DFT results

- organosilicate glass (SiCOH) in porous form (methyl:Si = 2:3, cell formula Si27C18O45H54), reaction Si-CH3 + HCl → Si-Cl + CH4 of one molecule with one Si-CH3 bond, at one 1.84 Å bond picked for a low product, with the attacked Si bonded to 3 O and 1 C, and the leaving C to 3 H and 1 Si at angles of 110°, 111° and 111° to the bond, in the product: r2SCAN+rVV10 (remark: the glass is a bond-switching model) Bader effective charge of the Si being attacked 3.21 e, net Bader charge on the reacting molecule's Cl -0.78 e